DFT results

[DFT-r2SCAN] Au2BaAs2 [C2/m, monoclinic]: density of states at the Fermi level with spin-orbit coupling = 0.41 per eV per atom